{"formula": "ordered Mg0.5Zn0.5La", "sg": "Fm-3m, No. 225", "xc": "optB86b-vdW", "E_f [eV per atom]": -0.18}
{"formula": "ordered In0.25Ga0.75P", "sg": "Pmm2, No. 25", "xc": "LDA", "remark": "doubtful: it includes the strain energy of another functional's geometry", "E_f [eV per atom]": -0.33}
{"formula": "Ta4C3Si", "sg": "Pmm2, No. 25", "xc": "rev-vdW-DF2", "remark": "doubtful: it includes the strain energy of another functional's geometry", "E_f [eV per atom]": -0.09}
{"formula": "SrPd2P2", "sg": "P4/mmm, No. 123", "xc": "r2SCAN", "E_f [eV per atom]": -0.89}
{"formula": "CdHg2ZnS4", "sg": "I-42m", "xc": "r²SCAN+rVV10+SOC", "E_f [eV per atom]": -0.60}
{"formula": "Cr2CoAl3", "sg": "P4/mmm, No. 123", "xc": "MACE-MPA-0 (machine-learned potential)", "remark": "not the ground state", "E_f [eV per atom]": -0.19}
{"formula": "Ag2SrI4", "sg": "C2/m, No. 12", "xc": "PBEsol", "E_f [eV per atom]": -0.99}
{"formula": "ordered TaTiGe0.5Si0.5", "sg": "P4mm, No. 99", "xc": "r²SCAN-L", "E_f [eV per atom]": -0.46}
{"formula": "Cs2CaSe2", "sg": "Ibam, No. 72", "xc": "revTPSS", "remark": "doubtful: it includes the strain energy of another functional's geometry", "E_f [eV per atom]": -1.50}
{"formula": "Hf6Nb2CrIn3", "sg": "Cmmm, No. 65", "xc": "r²SCAN+rVV10", "E_f [eV per atom]": -0.14}
{"formula": "TaW3", "sg": "P4/mmm", "xc": "HSE06", "E_f [eV per atom]": -0.09}
{"formula": "MgSc2O", "sg": "R3m, No. 160", "xc": "LDA", "remark": "doubtful: it includes the strain energy of another functional's geometry", "E_f [eV per atom]": -1.68}
{"formula": "Ba2Al", "sg": "I4/mmm, No. 139", "xc": "vdW-DF2", "E_f [eV per atom]": -0.18}
{"formula": "Rh2ZnSi2", "sg": "P4/mbm", "xc": "r²SCAN+rVV10", "E_f [eV per atom]": -0.46}
{"formula": "calcium thioaluminate", "sg": "I422, No. 97", "xc": "PET-OMAD-S (machine-learned potential)", "E_f [eV per atom]": -1.40}
{"formula": "Ge3Te4", "sg": "R-3m", "xc": "r²SCAN+rVV10", "E_f [eV per atom]": -0.03}
{"formula": "FeNiZn2", "sg": "P4/mmm, No. 123", "xc": "r²SCAN+rVV10", "E_f [eV per atom]": -0.11}
{"formula": "CsICl6", "sg": "R-3m", "xc": "SevenNet-l3i5 (machine-learned potential)", "E_f [eV per atom]": -0.73}
{"formula": "Cd4SnSe3Te2", "sg": "R3m", "xc": "r2SCAN", "E_f [eV per atom]": -0.50}
{"formula": "CaAgSI", "sg": "R-3m, No. 166", "xc": "PET-OMat-S+D3(BJ) (machine-learned potential)", "E_f [eV per atom]": -1.33}
{"formula": "LaMoN3", "sg": "Pmc2_1, No. 26", "xc": "r²SCAN+SOC", "E_f [eV per atom]": -1.09}
{"formula": "FeGa2", "sg": "Fm-3m, No. 225", "xc": "r2SCAN", "remark": "not the ground state; doubtful", "E_f [eV per atom]": 0.28}
{"formula": "MgBe3O4", "sg": "Cm, No. 8", "xc": "MS0", "E_f [eV per atom]": -2.79}
{"formula": "silver aluminum selenide", "sg": "R-3m, No. 166", "xc": "r2SCAN", "E_f [eV per atom]": -0.64}
{"formula": "TlNaCdO2", "sg": "C2/m, No. 12", "xc": "PBEsol", "E_f [eV per atom]": -0.91}
{"formula": "FeCuS", "sg": "P4/nmm, No. 129", "xc": "r2SCAN", "E_f [eV per atom]": 0.09}
{"formula": "ZrV2C", "sg": "P6_3/mmc, No. 194", "xc": "optB88-vdW", "remark": "doubtful: it includes the strain energy of another functional's geometry", "E_f [eV per atom]": -0.27}
{"formula": "cesium hexafluoroplatinate(IV)", "sg": "Fm-3m, No. 225", "xc": "r2SCAN", "E_f [eV per atom]": -2.40}
{"formula": "Cu3S2", "sg": "R32, No. 155", "xc": "PBEsol", "E_f [eV per atom]": -0.18}
{"formula": "NbCo2Ti", "sg": "Fm-3m, No. 225", "xc": "r2SCAN", "E_f [eV per atom]": -0.27}
{"formula": "Nb3Ru", "sg": "Immm, No. 71", "xc": "MS-PBEl", "E_f [eV per atom]": -0.22}
{"formula": "lithium hexafluoroplumbate", "sg": "P-31m, No. 162", "xc": "r2SCAN", "E_f [eV per atom]": -2.64}